[PBEsol on r²SCAN+rVV10 geometries] a free-standing (100) film of 6 cation layers cut from polar orthorhombic (Pca21) HfO2, polar axis c, 1×2 cell, bare, doped with 1 Ce for Hf per 51 Å² cell, dopants in the second cation layer (remark: the same calculation in r2SCAN+rVV10 missed its lab check): segregation energy from the film's middle (negative if favorable) = -0.107 eV per Ce